Calculated properties

We ran B3LYP-D4/C-PCM on the SiO2 cluster model Si(OH)2F-OSiH3 at the first transition state of its H3PO4-facilitated Si–O hydrolysis in water (3 further explicit waters, etchant at 1 mol/L, associative path; at this point: Si-O forms) and found that its r(Si–O_leaving) is 1.618 angstrom, its imaginary frequency magnitude is 164 cm^-1, its length of the partially formed Si-O bond is 2.279 angstrom and its attack angle relative to the bond to the leaving group is 83 °.

When the second intermediate in the aqueous cleavage of the Si-O bond of Si(CH3)(OH)2-OSi(OH)3 (a cluster model of a low-k organosilicate) by HF2⁻ (3 further explicit waters, etchant at 1 mol/L, associative path; at this point: adduct) is calculated with B3LYP-D4/C-PCM, the r(Si–O_leaving) is 2.019 angstrom, the silicon–fluorine distance in the new bond is 1.708 angstrom and the ∠(new bond, bond to LG) is 175 °.

We ran B3LYP-D4/C-PCM on the first intermediate in the aqueous cleavage of the Si-O bond of SiF3-OSi(OH)3 (a cluster model of SiO2) by HF with H3PO4 (3 further explicit waters, etchant at 1 mol/L, its parts already together, associative path; at this point: adduct) and found that its r(Si–O_leaving) is 1.637 angstrom.

We ran B3LYP-D4/C-PCM on the third intermediate in the aqueous cleavage of the Si-O bond of SiF3-OSi(OH)3 (a cluster model of SiO2) by HF with H3PO4 (3 further explicit waters, etchant at 1 mol/L, its parts already together, associative path; at this point: adduct) and found that its r(Si–O_leaving) is 1.884 angstrom.

When the second transition state in the aqueous cleavage of the Si-O bond of SiH2(OSiH3)-OSiH3 (a cluster model of hydrogen silsesquioxane) by HF with H3O⁺ (3 further explicit waters, etchant at 1 mol/L, its parts already together, associative path; at this point: 2 H transfers) is calculated with B3LYP-D4/C-PCM, the r(Si–O_leaving) is 1.684 angstrom and the imaginary frequency magnitude is 164 cm^-1.

When the third transition state in the aqueous cleavage of the Si-O bond of Si(OH)2(O⁻)-OSiH3 (a cluster model of SiO2 in an alkali) by HF with H3O⁺ (3 further explicit waters, etchant at 1 mol/L, its parts already together, associative path; at this point: Si-O breaks) is calculated with B3LYP-D4/C-PCM, the r(Si–O_leaving) is 2.184 angstrom and the imaginary frequency magnitude is 111 cm^-1.

We ran B3LYP-D4/C-PCM on the first intermediate in the aqueous cleavage of the Si-O bond of Si(OH)F2-OH by F⁻ (3 further explicit waters, etchant at 1 mol/L, associative path; at this point: adduct) and found that its r(Si–O_leaving) is 1.675 angstrom.

We ran B3LYP-D4/C-PCM on the second transition state in the aqueous cleavage of the Si-O bond of Si(OH)-O at a corner of the prism Si6O9, on the edge between its two triangles, whose other corners bear H (a cluster model of SiO2) by HF with H3O⁺ (3 further explicit waters, etchant at 1 mol/L, its parts already together, associative path; at this point: Si-O breaks and H transfer) and found that its r(Si–O_leaving) is 1.929 angstrom and its imaginary frequency magnitude is 446 cm^-1.

When the second intermediate in the aqueous cleavage of the Si-O bond of SiF3-OH by water (3 further explicit waters, in pure water, associative path; at this point: adduct) is calculated with B3LYP-D4/C-PCM, the r(Si–O_leaving) is 1.674 angstrom.

We ran B3LYP-D4/C-PCM on intermediate 1 in the scission of the Si-O bond of SiO2 (cluster model SiF3-OSi(OH)3) by HCl in an aqueous medium (3 further explicit waters, etchant at 1 mol/L, its parts already together, associative path; at this point: adduct) and found that its r(Si–O_leaving) is 1.706 angstrom, its silicon–chlorine distance in the new bond is 2.349 angstrom and its ∠(new bond, bond to LG) is 90 °.

We ran B3LYP-D4/C-PCM on the third transition state in the aqueous cleavage of the Si-O bond of Si(OH)F2-OSi(OH)3 (a cluster model of SiO2) by water (helped by H3PO4) (3 further explicit waters, etchant at 1 mol/L, associative path; at this point: H transfer) and found that its r(Si–O_leaving) is 1.833 angstrom and its imaginary frequency magnitude is 576 cm^-1.

When the fourth transition state in the aqueous cleavage of the Si-O bond of SiF3-OSi(OSiH3)3 (a cluster model of SiO2) by water (3 further explicit waters, in pure water, associative path; at this point: Si-O breaks) is calculated with B3LYP-D4/C-PCM, the r(Si–O_leaving) is 2.199 angstrom and the imaginary frequency magnitude is 125 cm^-1.

When the first transition state in the aqueous cleavage of the Si-O bond of Si(OH)3-OSi(OH)3 (a cluster model of SiO2) by water (helped by acetic acid) (3 further explicit waters, etchant at 1 mol/L, associative path; at this point: Si-O forms and 2 H transfers) is calculated with B3LYP-D4/C-PCM, the r(Si–O_leaving) is 1.742 angstrom, the imaginary frequency magnitude is 471 cm^-1, the length of the partially formed Si-O bond is 1.809 angstrom and the attack angle relative to the bond to the leaving group is 176 °.

We ran ωB97X-D3(BJ) on the reactant complex of the gas-phase ligand exchange Cu(acac)2 + SiH3N(CH3)2 → Cu(N(CH3)2)(acac) + SiH3OC(CH3)(CHC(CH3)(O)) (doublet; acac: acetylacetonate) and found that its Si–O distance (bond formed in the reaction) is 3.12 angstrom and its silicon-oxygen bond order from Mayer analysis for the bond that the reaction forms is 0.02.

When TS2 for aqueous Si–O hydrolysis of Si(OH)3-OSiH3 (SiO2 cluster model) by H2O (1 further explicit water, in pure water, associative path; at this point: Si-O breaks and 2 H transfers) is calculated with B3LYP-D4/C-PCM, the r(Si–O_leaving) is 1.816 angstrom and the imaginary frequency magnitude is 265 cm^-1.

When the intermediate in the aqueous cleavage of the Si-O bond of Si(CH3)(OH)2-OSiH3 (a cluster model of a low-k organosilicate) by HCl (3 further explicit waters, etchant at 1 mol/L, its parts already together, associative path; at this point: adduct) is calculated with B3LYP-D4/C-PCM, the r(Si–O_leaving) is 1.945 angstrom, the silicon–chlorine distance in the new bond is 2.310 angstrom and the ∠(new bond, bond to LG) is 174 °.

We ran ωB97X-D3(BJ) on gaseous Si(OtBu)2⁺ (doublet, cation of: bis(tert-butoxo)silicon) and found that its center-to-ligand Si-O separation is 1.572 angstrom and its O-Si-O bond angle is 117 °.

We ran ωB97X-D3(BJ) on the TS for the gas-phase reaction of Si(CH3)3(OCH3) with cyclo[OSiH2OSiH2OSiH2] to give Si(CH3)3(OSiH2OSiH2OSiH2OCH3) (singlet path; second reactant: a molecular model of a siloxane ring of three Si; surface modeled: silica) and found that its Si-O distance (shorter breaking bond) is 1.96 Å, its Si-O Mayer bond order (shorter breaking bond) is 0.54, its Si-O distance (longer breaking bond) is 1.98 Å, its Si-O Mayer bond order (longer breaking bond) is 0.48, its Si-O distance (shorter forming bond) is 1.75 Å and its Si-O Mayer bond order (shorter forming bond) is 0.80.

We ran ωB97X-D3(BJ) on the product complex of the gas-phase reaction Si(CH3)3(N(CH3)2) + HOSiH2OSiH2OH → Si(CH3)3(OSiH2OSiH2OH) + HN(CH3)2 (singlet; path: proton relay through the neighboring OH; second reactant: a molecular model of a pair of neighbouring silanols; surface modeled: silica) and found that its Si–O distance (bond formed in the reaction) is 1.67 angstrom, its silicon-oxygen bond order from Mayer analysis for the bond that the reaction forms is 1.00, its H–N distance (bond formed in the reaction) is 1.02 angstrom, its hydrogen-nitrogen bond order from Mayer analysis for the bond that the reaction forms is 0.95, its H–O distance (bond formed in the reaction) is 1.00 angstrom and its hydrogen-oxygen bond order from Mayer analysis for the bond that the reaction forms is 0.85.

When Int2 (Si(OSiH3)(OH)2-OSiH3 + H3PO4, Si–O cleavage, SiO2 cluster model, aq.) (3 further explicit waters, etchant at 1 mol/L, associative path; at this point: adduct) is calculated with B3LYP-D4/C-PCM, the r(Si–O_leaving) is 1.910 angstrom.

When the second transition state in the aqueous cleavage of the Si-O bond of SiH2(OSiH3)-OSiH3 (a cluster model of hydrogen silsesquioxane) by OH⁻ (3 further explicit waters, etchant at 1 mol/L, associative path; at this point: Si-O breaks) is calculated with B3LYP-D4/C-PCM, the r(Si–O_leaving) is 2.445 angstrom and the imaginary frequency magnitude is 82 cm^-1.

We ran B3LYP-D4/C-PCM on the third transition state of the Si-O bond rupture mechanism in the wet etching of SiO2 by aqueous HF2⁻ (cluster model Si(OSiH3)2(OH)-OSiH3) (3 further explicit waters, etchant at 1 mol/L, associative path; at this point: Si-O breaks) and found that its r(Si–O_leaving) is 2.206 angstrom and its imaginary frequency magnitude is 103 cm^-1.

We ran B3LYP-D4/C-PCM on the second transition state in the aqueous cleavage of the Si-O bond of Si(OSiH3)2(OH)-OSiH3 (a cluster model of SiO2) by water (helped by ethylenediamine) (3 further explicit waters, etchant at 1 mol/L, associative path; at this point: H transfer) and found that its r(Si–O_leaving) is 1.762 angstrom and its imaginary frequency magnitude is 576 cm^-1.

We ran B3LYP-D4/C-PCM on the second transition state in the aqueous cleavage of the Si-O bond of SiF3-OSi(NH2)3 (a cluster model of silicon oxynitride) by F⁻ (3 further explicit waters, etchant at 1 mol/L, associative path; at this point: Si-O forms) and found that its r(Si–O_leaving) is 1.670 angstrom, its imaginary frequency magnitude is 104 cm^-1, its length of the partially formed Si-O bond is 2.783 angstrom and its attack angle relative to the bond to the leaving group is 79 °.